Calculated properties

LAK predicts that the (110) surface of lithium aluminum diselenide (LiAlSe2) [I-42d, tetragonal] (slab thickness = 6.2 Å) has an EA of 3.2 eV.

r2SCAN+D3(BJ)-ATM predicts that a sheet of MoTe2 has an EA of 3.9 eV.

HSE06 predicts that the (11-20) surface of ScInS2 [P63/mmc, hexagonal] (slab thickness = 5.5 Å) has an EA of 2.7 eV.

PBEsol predicts that the (10-10) surface of cesium magnesium triiodide (CsMgI3) [P63/mmc, hexagonal] (slab thickness = 14.1 Å) has an EA of 2.0 eV.

r²SCAN predicts that the (101) surface of Hg2SiTe4 [I-42m, tetragonal] (slab thickness = 5.6 Å) has an EA of 3.7 eV.

HSEsol predicts that the (11-20) surface of K4NaAt5 [R-3m] (5.0 Å film) has an EA of 2.1 eV.

rev-vdW-DF2 gives the (100) surface of ordered Si0.5Ge0.25Sn0.25 [Ama2, orthorhombic] (8.0 Å thick hydrogen-passivated film) an EA of 3.7 eV.

HSE06 predicts that the (11-20) surface of PbSnSSe [R3m, rhombohedral] (slab thickness = 8.4 Å) (remark: doubtful: the cells may differ in a second way, such as a distortion that only some of them made, so their differences needn't come from the stated change) has an EA of 3.3 eV.

sX-LDA predicts that the (11-20) surface of trimagnesium dinitride (Mg3N2) [R-3c, rhombohedral] (slab thickness = 10.8 Å) has an EA of 2.4 eV.

HSE06 predicts that the (001) surface of Sr2VN3 [C2/c, monoclinic] (slab thickness = 18.3 Å) has an EA of 1.8 eV.

rVV10 predicts that a 2D sheet of scandium sesquiselenide (Sc2Se3) [R-3m, rhombohedral] (3 layers thick) has an EA of 5.0 eV.

HISS predicts that the (100) surface of Hg3Zn2Te5 [I-4m2] (8.9 Å film) has an EA of 3.8 eV.

r²SCAN gives the (110) surface of Sr2PtH6 [Cmce, orthorhombic] (slab thickness = 7.7 Å) an EA of 1.7 eV.

r²SCAN predicts that the (010) surface of Ba3Zn2P4 [C2/m, monoclinic] (slab thickness = 6.5 Å) (remark: doubtful: the cells may differ in a second way, such as a distortion that only some of them made, so their differences needn't come from the stated change) has an EA of 2.8 eV.

PBEsol predicts that the (010) surface of K2S2O5 [P21/m, monoclinic] (slab thickness = 9.2 Å) has an EA of 2.7 eV.

PBEsol gives the (100) surface of ordered Cd0.2Zn0.8Se0.8Te0.2 [I-4m2, tetragonal] (slab thickness = 4.1 Å) an EA of 3.5 eV.

HSE06+D3(BJ) predicts that a 2D sheet of PtTeSe4 [P-1, triclinic] (3 layers thick) has an EA of 4.7 eV.

r²SCAN gives the (11-20) surface of Li4ZnN2 [R-3m, rhombohedral] (slab thickness = 9.0 Å) an EA of 2.5 eV.

PBEsol gives the (100) surface of YbMgGe [Pnma] (3.6 Å film) an EA of 2.5 eV.

r²SCAN gives the (110) surface of Sc2CoAs [Amm2] (7.8 Å film) an EA of 3.7 eV.

PBEsol predicts that the (11-20) surface of ZnAl4As4Se [R3m, rhombohedral] (slab thickness = 8.0 Å) has an EA of 4.2 eV.

HISS predicts that the (100) surface of Co2Ge3O8 [C2/m, monoclinic] (slab thickness = 14.3 Å) has an EA of 1.9 eV.

LDA gives the (010) surface of IrSbP [P21/c, monoclinic] (slab thickness = 6.2 Å) an EA of 4.7 eV.

optB88-vdW predicts that the (110) surface of stannic sulfide (SnS2) [I-42d, tetragonal] (slab thickness = 10.1 Å) has an EA of 5.1 eV. Experimentally, SnS2 (P-3m1) has an electron affinity of 4.24 eV.

HSE06 gives the (11-20) surface of FrKCl2 [R-3m, rhombohedral] (slab thickness = 11.7 Å) an EA of 1.2 eV.

HISS gives the (100) surface of K3OBr [P4/mbm] (10.9 Å film) an EA of 0.6 eV.

r²SCAN predicts that the (11-20) surface of Cs5CuSb2 [R-3m, rhombohedral] (slab thickness = 12.7 Å) has an EA of 1.4 eV.

SOGGA predicts that a (010) film of AcLaS4 (about 8 Å thick (on the ordered crystal's own axes), with Lu for the outermost Ac) has an EA of 3.5 eV.

HSEsol gives Fe at the Mn position in a sheet of manganese disulphide (MnS2) (25% Fe doping) (remark: doubtful: the cells may be in different spin or electronic states, so their differences needn't come from the stated change) an EA of 5.6 eV.

HISS predicts that the (0001) surface of InCrO3 [R-3, rhombohedral] (slab thickness = 9.4 Å) has an EA of 2.5 eV.

HISS gives a 2D sheet of CoC4N2H4Cl2 [Cmmm, orthorhombic] (layer number N = 1) an EA of 3.7 eV.

PBEsol gives the (110) surface of Hg2SSe [I-42d] (10.6 Å film) an EA of 5.0 eV.